First-principles data

Task: estimate the r2SCAN meta-GGA result for a neutral Te-on-Nb antisite (next to 3 Nb, 1 Se and 5 Te) in Nb4GaTe6Se2 (Imm2) (26-atom cell, from the pure elements).
Answer: formation enthalpy 2.9 eV

Q: What does r2SCAN+rVV10 give for CaRu2P2 (I4/mmm)?
A: The electronic density of states near the Fermi level (within about 0.4 eV) is 0.288 states/eV per atom.

Task: estimate the DFT (PBEsol) result for a silicon atom occupying a gallium lattice site (Si_Ga) in W2Rh9Ga (P4/mmm, no. 123) (1 of 4 replaced).
Answer: electronic density of states near the Fermi level (within about 0.4 eV) 0.657 states/eV per atom

Q: What does r2SCAN meta-GGA give for Fe2PtPdNi2 (P4/mmm)?
A: The lattice constant a is 2.662 Å, the c-axis lattice parameter is 10.78 Å, the ρ is 11.53 g/cm^3, the mean distance to the closest neighbouring atom is 2.546 Å and the shortest interatomic contact is 2.493 Å.

Task: estimate the r2SCAN meta-GGA result for a cobalt atom occupying a platinum lattice site (Co_Pt) (site 2 of 5) in NbPt12Zn3 (P4/mmm, no. 123) (1 of 24 replaced) (remark: doubtful).
Answer: net μ_spin per cell 3.165 Bohr magnetons

Task: estimate the HSEsol+SOC result for a (100) film of Hf5In2 (about 13 Å thick ({211} on the underlying cubic axes), with Nb for the outermost Hf).
Answer: computed energy gap 0.0 eV

Q: What does r2SCAN+SOC give for Y2PdGa (Fm-3m, no. 225)?
A: The electronic density of states near the Fermi level (within about 0.4 eV) is 0.567 states/eV per atom.

Task: estimate the SCAN+rVV10 result for the neutral nickel vacancy (V_Ni) (6-fold site) in AgNi5Te8 (I-4m2, no. 119) (28 atoms per supercell, pure elements as reference) (remark: doubtful: it includes the strain energy of another functional's geometry).
Answer: formation enthalpy 1.5 eV